Simulation summary

## trigonal ordered Mg0.5Zn2.5SnTe4 (P3m1)
GGA-PBEsol results
effective mass of electrons: 0.60 m0

## trigonal AlGa5Sb6 (P3m1), at 3 GPa
r²SCAN results
effective mass of electrons: 0.07 m0